Formula; System; Method; Remark; Result
V_O–N complex near the a-HfO2/a-In3GaZn2O8 interface; d_int = 6.4 Å (in a-In3GaZn2O8, from interface #1); HISS; "one site in one model; a metastable level in HSE06; the glass itself may hold the carrier; the same calculation in HSE06 missed its lab check"; transition level above valence band of amorphous In3GaZn2O8 (0/-1) 2.39 eV
oxygen vacancy (V_O) close to the interface between amorphous Al2O3 and amorphous In3GaZn2O8; 1.4 Å deep in the a-In3GaZn2O8 layer measured from interface 2, bonded to 1 Ga, 2 In and 1 Zn; HISS; "one site in one model; a metastable level in HSE06; the glass itself may hold the carrier; not converged with the cell's size; a lower structure may be missing; the same calculation in HSE06 missed its lab check"; transition level above valence band of amorphous In3GaZn2O8 (+2/+1) 3.19 eV